{"compound": "HfGe2SiO8", "space_group": "Cmm2", "method": "PBEsol", "calculated energy band gap [eV]": 2.25}